{"compound": "tetragonal rutile SnO2", "system": "Sn-site Ir (Ir_Sn), spin state with total moment 1 μB for defect charge +2 and 2 μB for defect charge +1", "method": "HISS", "remark": "such barriers missed their lab check, and real ones can be far lower", "classical electron-capture energy barrier from the crossing of the configuration-coordinate curves, initial charge +2 [eV]": 1.68, "electron capture barrier from Marcus theory (initial charge state +2) [eV]": 2.22, "classical hole trapping barrier from configuration-coordinate potential energy curves, defect charge +1 before capture [eV]": 0.03, "Marcus-theory energy barrier to hole capture, initial charge +1 [eV]": 0.04}
{"compound": "adsorbate-free (-111) face of monoclinic-phase HfO2", "system": "band of the rock of CH3 bonded to Si (mixed with the antisymmetric Si-C stretch of CH3 bonded to Si; the 2nd highest in wavenumber of 3 such; 2 modes per cell) at the reacting site after the step SiMe3Cl → SiMe3* + Cl*, A_cell = 1.3 nm²", "method": "r2SCAN+rVV10", "remark": "not checked against measurements; the product may have lower forms", "surface-normal component of the infrared intensity per cell [km/mol]": 0.8}
{"compound": "Mg1 Se8 Zn7", "space_group": "F-43m, no. 216", "system": "Se-site Sn (Sn_Se), ordered alloy, 16e site, CN = 4 (Zn), mean bond 2.47 Å", "method": "DD-RSH-CAM", "remark": "a further charge may be stable", "highest stable charge state [e]": 4, "lower limit of the stable charge states [e]": -2}
{"compound": "amorphous GeSe2 network", "system": "reaction Se-Se + H2S → Se-SH + H-Se of one molecule with one Se-Se bond, at one 2.36 Å bond picked as typical, with the attacked Se bonded to 1 Ge and 1 Se, and the leaving Se to 1 Se and 1 Ge at an angle of 101° to the bond", "method": "r2SCAN+rVV10", "remark": "barely checked against measurements; a learned potential made the glass; other bonds change too; probably about 0.2 eV too low, to judge by coupled cluster on molecules; the highest of 2 saddles; a higher saddle may lie on the way", "E(TS) − E(free molecule) − E(empty glass) [eV]": 1.44, "energy barrier relative to the most stable pre-reaction complex at the bond [eV]": 1.77}
{"compound": "low quartz (SiO2)", "system": "pair made of a H interstitial and a missing Si atom (H_i–v_Si), M_tot = 1 μ_B at q = -2, M_tot = 0 μ_B at q = -3, metastable state at q = -2", "method": "DFT-r2SCAN", "remark": "one charge is never the lowest (negative U); an unsure charge correction; other motions may carry the capture; such barriers missed their lab check, and real ones can be far lower", "Marcus-theory energy barrier to hole capture, initial charge -3 [eV]": 1.59}
{"compound": "one arsenic atom incorporated on the zirconium sublattice of ZrSi2 at 4.3 Å below the silicon-terminated (021) face", "system": "axes c < a < b", "method": "BEEF-vdW on rescaled rev-vdW-DF2 geometries", "remark": "the same calculation in rev-vdW-DF2 missed its lab check on pure metals; reference state: metastable, as a structure with a displaced host atom lies lower", "E_seg (vs. equivalent site 4.6 Å deep, negative when this site is preferred) [eV]": 0.20}
{"compound": "Hacac* → acac* + H* on the Co/Si-terminated CoSi2(110) surface", "system": "Hacac: acetylacetone (enol), acac: acetylacetonate", "method": "r2SCAN+rVV10//rev-vdW-DF2", "remark": "not checked against measurements", "reaction energy at infinite separation of the adsorbed species [eV]": -0.54}
{"compound": "aqueous cleavage of the Si-H bond of SiH2(CH3)-H (a cluster model of hydrogen-rich SiC or SiCO) by HF", "system": "microsolvated by 3 additional H2O, c(etchant) = 1 mol/L, direct path without an adduct", "method": "ωB97M-V/SMD//B3LYP-D4", "remark": "this method missed its lab check", "gas-phase electronic contribution to the activation free energy at 25 °C [kJ/mol]": 101.6, "continuum solvation contribution to the Gibbs energy of activation at 25 °C [kJ/mol]": -48.5, "zero-point energy contribution to the Gibbs free energy of activation at 25 °C [kJ/mol]": 0.9, "thermal enthalpy term in the activation free energy at 25 °C [kJ/mol]": -1.5, "ΔG‡ − ΔH‡ at 25 °C (entropic term, −TΔS‡) [kJ/mol]": 45.2}
{"compound": "single silver atom on the (0001) face of osmium", "method": "RPBE", "remark": "the same calculation in r2SCAN+rVV10 missed its lab check on barriers", "hopping diffusion barrier E_hop along the lowest-barrier direction [eV]": 0.071}
{"compound": "aqueous [BiBr(H2O)7]²⁺", "system": "dodecahedral, singlet", "method": "ωB97M-V/SMD//B3LYP-D4 with no outer waters", "bond order between bismuth and bromine from Wiberg analysis": 0.64, "lowest Wiberg index between bismuth and an aqua ligand": 0.15, "max Wiberg BO for Bi–aqua bonds": 0.24}
{"compound": "In on Si's site with added H near the interface of pseudomorphic Si0.75Ge0.25 on Si(001)", "system": "Si0.75Ge0.25 side of interface 1, d = 3.4 Å", "method": "DFT-HSE06", "remark": "one site in one model; the passivant doesn't stay bonded at the defect", "total spin magnetisation in charge state -2 [μ_B]": 0.00}
{"compound": "zinc-blende GaAs", "space_group": "F-43m, no. 216", "system": "pair made of a missing As atom and Ga-site Be (v_As–Be_Ga), charge -1, spin 1/2, about Cs symmetry, nucleus: Ga with 3 As at 2.49 Å, with the most spin", "method": "DFT-HSE06", "remark": "this charge is never the stable one; the isotropic part lacks core polarization", "⁶⁹Ga isotropic hyperfine coupling [MHz]": 2198, "⁶⁹Ga anisotropic hyperfine parameter b (A∥ = a + 2b) [MHz]": 69.5}